{"formula": "rhombohedral B6P (01-12)/rhombohedral B6As (01-12) interface", "xc": "r2SCAN+rVV10", "work of separation [J/m2]": 5.35, "shortest interfacial contact distance [Å]": 1.76, "interfacial dipole shift [eV]": 0.101}